{"formula": "YAu2Si2", "sg": "I4/mmm", "xc": "r2SCAN meta-GGA", "phonon energy below which half of the resistivity at 77 K lies [meV]": 8.5}
{"formula": "Ga6Ba5O14", "sg": "Cmc21", "xc": "r2SCAN meta-GGA", "strongest infrared line [cm-1]": 587, "strongest infrared line's intensity [km/mol]": 1745, "total infrared intensity [km/mol]": 14339, "highest polar longitudinal frequency [cm-1]": 755}
{"formula": "Sn2Zn3O7", "sg": "Cmc21", "case": "temperature: 300 K", "xc": "r2SCAN meta-GGA", "frequency below which heat is carried (50%) [cm-1]": 57, "frequency below which heat is carried (90%) [cm-1]": 169}
{"formula": "Cu2Y2O2SeS", "sg": "P4mm", "xc": "r2SCAN meta-GGA", "computed band gap [eV]": 1.86}
{"formula": "Ir2LaO6", "sg": "P-31m", "xc": "r2SCAN meta-GGA", "rms displacement along one axis at 298 K (La) [Å]": 0.084, "rms displacement along one axis at 298 K (Ir) [Å]": 0.068, "rms displacement along one axis at 298 K (O) [Å]": 0.093}
{"formula": "MgMo2O10P2", "sg": "P-1", "xc": "r2SCAN+U", "rms displacement along one axis at 298 K (Mg) [Å]": 0.078, "rms displacement along one axis at 298 K (Mo) [Å]": 0.061, "rms displacement along one axis at 298 K (P) [Å]": 0.062, "rms displacement along one axis at 298 K (O) [Å]": 0.087}
{"formula": "GaNaH3BP2O10", "sg": "C2/c", "xc": "r2SCAN meta-GGA", "remark": "has imaginary modes", "electronic permittivity": 2.62, "refractive index": 1.62, "birefringence": 0.045, "reflectance below the gap": 0.056, "electronic polarisability [Å³ per formula unit]": 14.3, "highest polar longitudinal frequency [cm-1]": 3569}
{"formula": "AgBC4N4", "sg": "P-43m", "xc": "r2SCAN meta-GGA", "remark": "signs depend on the cell's orientation", "second-harmonic coefficient (d14) [pm/V]": -5.51}
{"formula": "GaHoO3", "sg": "Pnma", "xc": "r2SCAN meta-GGA", "static dielectric constant": 18.4}
{"formula": "FeOF", "sg": "Pnma", "case": "at 300 K", "xc": "r2SCAN+U", "lattice thermal conductivity within one 100 nm grain (a) [W/(m K)]": 4.0, "lattice thermal conductivity within one 100 nm grain (b) [W/(m K)]": 8.7, "lattice thermal conductivity within one 100 nm grain (c) [W/(m K)]": 4.1}
{"formula": "Bi2MgBa2", "sg": "Cmc21", "xc": "r2SCAN meta-GGA", "powder d [pm/V]": 12.5, "largest d with pump and harmonic polarised alike [pm/V]": 16.2, "Miller ratio [pm/V]": 0.017}
{"formula": "CuBSeS", "sg": "Cc", "case": "holes", "xc": "PBEsol on HSE06 bands + SOC", "remark": "Along at least one direction, the mobility isn't converged; The power factor isn't converged with the carriers' mesh of wavevectors", "drift mobility at 300 K [cm²/(V s)]": 690, "weighted mobility at 300 K [cm²/(V s)]": 330, "diffusion coefficient at 300 K [cm²/s]": 18, "momentum relaxation time at 300 K [fs]": 170, "conductivity mass at 300 K [m_e]": 0.43, "density of states mass of all valleys at 300 K [m_e]": 0.61}
{"formula": "InCuSeS", "sg": "I212121", "case": "holes", "xc": "r2SCAN + SOC", "remark": "The undoped crystal's own electrons and holes change the coefficient by 10 μV/K or more up to 10¹⁸ per cm³ at 300 K, up to 10¹⁹ at 600 K and up to 10²⁰ at 900 K, and the second set's often at heavier doping and lower temperature too. Those values, of which some even have their sign reversed, hang on the gap, and on giving electrons and holes the same relaxation time. r2SCAN usually makes a gap too narrow. HSE06 gives these bands a gap of 0.97 eV", "Seebeck coefficient at 300 K (doping 1e+18 per cm³) [μV/K]": 474, "Seebeck coefficient at 300 K (doping 1e+19 per cm³) [μV/K]": 381, "Seebeck coefficient at 300 K (doping 1e+20 per cm³) [μV/K]": 208, "Seebeck coefficient at 300 K (doping 1e+21 per cm³) [μV/K]": 74}
{"formula": "Sr5OS4", "sg": "I4", "xc": "r2SCAN+rVV10 and r2SCAN", "elastic constant (C16) [GPa]": -9.6}
{"formula": "Ba2SrCaTe4", "sg": "P2/m", "xc": "HSE06 + SOC", "undoped Seebeck coefficient (best conducting, 900 K) [μV/K]": -294, "undoped Seebeck coefficient (second, 900 K) [μV/K]": -262, "undoped Seebeck coefficient (third, 900 K) [μV/K]": -262}
{"formula": "ordered Ga0.25Al0.75N", "sg": "Pm", "xc": "r2SCAN meta-GGA", "static dielectric constant": 8.6}